According to Boltzmann equation in PET-MAD, on a structure that the potential relaxed and DFT didn't, BeZn8As6 in P21 (temperature: 300) has a mean phonon thermal conductivity κ_ph at room temperature from the Peierls-Boltzmann equation with a learned interatomic potential of 1.34 W m⁻¹ K⁻¹, a lattice contribution to the thermal conductivity at room temperature, maximum over all directions (Boltzmann transport, machine-learnt potential) of 1.44 W m⁻¹ K⁻¹, a smallest eigenvalue of κ_lat (ML potential, phonon BTE, T = 300 K) of 1.23 W m⁻¹ K⁻¹, a κ_L,max/κ_L,min at room temperature (MLIP, BTE) of 1.17, an average lattice thermal conductivity without isotope scattering at room temperature from the Boltzmann transport equation with a machine-learned interatomic potential of 1.34 W m⁻¹ K⁻¹ and an average fractional linewidth Γ/ω at room temperature from the phonon BTE with an ML potential of 6.21 %.

At the r²SCAN level, Ti2ZrB4C in R-3m shows a net magnetization of 0.00 μB per atom.

According to strained cells' stresses (r2SCAN), Sn2Sb2Se5 in P-3m1 (temperature: 900, bands: hse06, carriers: holes, doping: 19) has an AMSET input longitudinal modulus of 52 GPa.

At the r²SCAN level, a fergusonite lanthanum orthoniobate(010) slab in C2/c shows an IP of 7.15 eV.

At the PBEsol level, AlCrZr12N16 in P4/mmm shows an atomic volume of 11.9 Å^3/atom.

According to r2SCAN+rVV10, a BeZn2HgSe4(102) slab in I-42m has a γ_surf of 0.51 J m⁻².

At the Meep, on r2SCAN with the gap of HSE06 level, Cd4Te3I2 in I-4m2 (gap: HSE06, wavelength: 193, period: 100, width: 30, height: 150) shows an extinction ratio of the wire grid at 193 nm of 26.9 dB and a wire-grid transmission for the passed polarisation at 193 nm of 28 %.

According to r2SCAN+rVV10, a V7SbO20(001) slab in P1 (remark: may be polar) has a γ_surf of 1.00 J m⁻².